Simulation summary

formula & theory & remark & dissociation energy at 0 K [eV] \\
\hline
OH⁺ formation by elimination of neutral Ga(OH) from gas-phase Ga(OH)2⁺ & ωB97M-V//ωB97X-D3(BJ) & not checked against measurements & 7.26 \\
gas-phase dissociation InMe(OSiH3)⁺ → InMe⁺ + SiH3O & ωB97M-V//ωB97X-D3(BJ) & not checked against measurements & 3.40 \\